Computed values

At the r²SCAN level, AgCdGaTe2Se (Cc) (+3% (100) biaxial strain, out-of-plane dimension fixed) (remark: doubtful: two programs disagree under PBEsol) shows an energy relative to the unstrained cell of 16.69 meV/atom.